Computed values

A (100) slab of tetragonal Mg<sub>2</sub>HfGa<sub>5</sub> intermetallic (I4/mmm, tetragonal) (8.0-Å-thick slab) was studied in HISS, where its theoretical band gap equals 0.00 eV.
A (10-10) slab of trigonal Cr<sub>2</sub>Mn intermetallic (P-3m1, trigonal) (10.2-Å-thick slab) was studied in r2SCAN+rVV10, where its theoretical band gap equals 0.00 eV.